Calculated properties

trigonal Cs2I6Th (P-3m1), (10-10) surface plane, d_slab = 7.2 Å by r²SCAN+rVV10 -> ionization potential 5.77 eV
monoclinic NbTe6Zr2 (C2/m), ultrathin sheet, 1-layer slab by rVV10 -> cleavage energy 0.42 J/m²
tetragonal Se4Ti5 (I4/m) by PET-OMAD-S (machine-learned potential) -> energy of formation -1.15 eV per atom
monoclinic FeMg2Se4Te4Zn5 (Cm), closely spaced dopants by HSE12 -> computed widest gap near the Fermi level 1.950 eV, computed gap between filled and empty levels 1.950 eV, net spin moment of the cell 8 μB, largest spin moment on one atom 3.634 μB
rhombohedral CoFe3Ni (R3m) by PBEsol (remark: not the ground state) -> lowest optical phonon at the zone centre (negative if imaginary) 55.94 cm⁻¹
tetragonal Hf2Pd12ScTi (I4/mmm) by PBEsol -> density of states within about 0.4 eV of the Fermi level 0.182 states/eV per atom, energy of mixing from ScHfPd6 and TiHfPd6 in the P4/mmm structure -12.45 meV/atom
tetragonal Ge3Si2Sn (P-4m2) by r²SCAN+SOC -> computed gap between filled and empty levels 0.123 eV
tetragonal AlCa4Zn (P4/mmm), (110) surface plane, d_slab = 7.8 Å by PBEsol -> surface energy 0.66 J/m²